UBiTe (space group P4/nmm) by DFT-PBEsol → enthalpy of formation -0.31 eV/atom
Mo2SiP (space group P2_1/c), m/n superlattice, m = 2, n = 2 by DFT-PBEsol → enthalpy of formation -0.50 eV/atom
Li2Cd2Ag (space group P4/m), 1 + 1 superlattice by MS-PBEl → enthalpy of formation -0.24 eV/atom
B19 TiAu by rMS-RPBEl (remark: doubtful) → enthalpy of formation -0.55 eV/atom
VRu2Zn (space group Fm-3m) by DFT-PBEsol → enthalpy of formation -0.19 eV/atom
BaCaZn2Bi2H2 (space group Pm), m/n superlattice, m = 1, n = 1 by PBEsol+D3(BJ) (remark: doubtful: it includes the strain energy of another functional's geometry) → enthalpy of formation -0.52 eV/atom
In2N (space group P6_3mc) by LAK (remark: doubtful: it includes the strain energy of another functional's geometry) → enthalpy of formation 0.22 eV/atom
CoAuCuIn (space group P4_2/mmc) by DFT-PBEsol (remark: not the ground state; doubtful) → enthalpy of formation 0.05 eV/atom
BaLi2O2 (space group I4_1/amd) by MS2 (remark: doubtful: it includes the strain energy of another functional's geometry) → enthalpy of formation -2.07 eV/atom
Hf2CSe (space group R3m) by RPA@r²SCAN → enthalpy of formation -1.26 eV/atom
chalcopyrite copper gallium telluride by DFT-PBEsol → enthalpy of formation -0.25 eV/atom [observed: formation enthalpy = -168.2 kJ/mol]
Hf2Ta2InGa (space group P2/m), 1 + 1 superlattice by DFT-r2SCAN → enthalpy of formation -0.13 eV/atom
Ru3Co2Cu (space group P3m1) by DFT-PBEsol → enthalpy of formation 0.14 eV/atom
Zr4MnFeZn2 (space group P4/mmm), m/n superlattice, m = 1, n = 1 by DFT-PBEsol → enthalpy of formation -0.23 eV/atom
Zr2GaC (space group R3m) by DFT-r2SCAN → enthalpy of formation -0.83 eV/atom
Sr2CuO3 (space group Immm) by OFR2 (remark: doubtful: it includes the strain energy of another functional's geometry) → enthalpy of formation -2.20 eV/atom
AlB2-type HfB2 (space group P6/mmm) by DFT (LDA) → enthalpy of formation -1.17 eV/atom [observed: formation enthalpy = -329 kJ/mol, or -1.14 eV/atom (298 K)]
ordered Ta0.5Nb0.5Mo3 (space group P4/mmm), m/n superlattice, m = 2, n = 2 by DFT (LDA) (remark: doubtful: it includes the strain energy of another functional's geometry) → enthalpy of formation -0.09 eV/atom
Mg2LiY (space group P4/mmm), m/n superlattice, m = 1, n = 1 by RPA@r²SCAN → enthalpy of formation -0.06 eV/atom
Co2V2Se3S3 (space group Pm), m/n superlattice, m = 1, n = 1 by DFT-r2SCAN → enthalpy of formation -0.69 eV/atom
CaMgTaN3 (space group C2) by DFT-PBEsol → enthalpy of formation -1.24 eV/atom
Po2Bi2S, isolated sheet by PET-MAD-S 1.6+D3(BJ) (machine-learned potential) → enthalpy of formation -0.20 eV/atom
Ti2MgZnGa2 (space group P-3m1), 2 + 2 superlattice by DFT-PBEsol → enthalpy of formation -0.26 eV/atom
BaHOCl (space group P63mc) by optPBE-vdW → enthalpy of formation -2.30 eV/atom [observed: BaCl2Ba(OH)2 (phase not stated): formation enthalpy = -1824.4 kJ/mol (298 K)]